DFT results

Q: What does DD-RSH-CAM give for substitutional Gd on the Ta site in B-Ta2O5 in No. 15 (remark: a further charge may be stable)?
A: The upper limit of the stable charge-state range is 0.00 e and the lowest value of q among the stable charge states is -2 e.

Task: estimate the HSE result for La on Zn's site in Zn2SnO4 in P4122 (on the 4c site with 4 O neighbours at a mean 1.99 Å) (remark: a further charge may be stable; this method missed its lab check).
Answer: upper limit of the stable charge-state range 1 e and lowest value of q among the stable charge states 0.00 e

Task: estimate the DD-RSH-CAM result for substitutional Se on the O site in monoclinic ZrO2 (4e site, 3 Zr + 1 O neighbors, mean distance 2.21 Å) (remark: a further charge may be stable).
Answer: upper limit of the stable charge-state range 6 e and lowest value of q among the stable charge states -2 e

Q: What does HSE give for substitutional N on the O site in cubic Dy2O3 (remark: a further charge may be stable; not checked against measurements)?
A: The upper limit of the stable charge-state range is 3 e and the lowest value of q among the stable charge states is -1 e.

Task: estimate the r2SCAN+rVV10 with HSE06 band edges result for substitutional O on the N site in hexagonal BN (remark: this method missed its lab check).
Answer: upper limit of the stable charge-state range 1 e and lowest value of q among the stable charge states -1 e

Task: estimate the r2SCAN with HSE06 band edges result for a P interstitial in anatase (TiO2) (remark: a lower state may be missing; a further charge may be stable).
Answer: upper limit of the stable charge-state range 5 e and lowest value of q among the stable charge states 3 e

Q: What does DD-RSH-CAM give for substitutional C on the Se site in α-GeSe in No. 62 (remark: a further charge may be stable)?
A: The upper limit of the stable charge-state range is 0.00 e and the lowest value of q among the stable charge states is -2 e.

Task: estimate the DD-RSH-CAM result for a H interstitial in hexagonal GaN (remark: this method missed its lab check).
Answer: upper limit of the stable charge-state range 1 e and lowest value of q among the stable charge states -1 e

Q: What does DD-RSH-CAM give for substitutional Zn on the Zr site in zircon (ZrSiO4) (remark: a further charge may be stable)?
A: The upper limit of the stable charge-state range is 0.00 e and the lowest value of q among the stable charge states is -2 e.

Task: estimate the HSE result for an Ag interstitial in ferroelectric orthorhombic HfO2 (remark: a further charge may be stable; a lower state may be missing; the carriers may be the host's own; this method missed its lab check).
Answer: upper limit of the stable charge-state range 3 e and lowest value of q among the stable charge states -1 e

Q: What does r2SCAN with HSE06 band edges give for substitutional B on the O site in rock-salt MgO?
A: The upper limit of the stable charge-state range is 5 e and the lowest value of q among the stable charge states is -2 e.

Q: What does DD-RSH-CAM give for interstitial Ag in zinc-blende InAs in F-43m (remark: a lower state may be missing; this method missed its lab check)?
A: The upper limit of the stable charge-state range is 1 e and the lowest value of q among the stable charge states is 0.00 e.